When RuO2 in P42/mnm is calculated with HISS, the near-Fermi-level density of states (DOS, window half-width ≈ 0.4 eV) is 0.092 states/eV per atom.

We ran HSE06 on Rh6CuNiAl4 in I4/mmm ((100)-plane biaxial strain: -1.5%) and found that its near-Fermi-level density of states (DOS, window half-width ≈ 0.4 eV) is 0.276 states/eV per atom, its spin polarization near EF is -6.85 %, its maximum local spin moment is 1.374 μ_B, its energy relative to the unstrained structure is 7.438 meV atom⁻¹ and its avg. in-plane stress (+ = tension) is -6.404 GPa.

We ran LDA on Si6MoWCo4 in I4/mmm and found that its near-Fermi-level density of states (DOS, window half-width ≈ 0.4 eV) is 0.729 states/eV per atom.

We ran LDA on CuRhAl2 in P4/mmm and found that its near-Fermi-level density of states (DOS, window half-width ≈ 0.4 eV) is 0.352 states/eV per atom and its maximum phonon frequency at Γ (simulation cell) is 368.0 cm-1.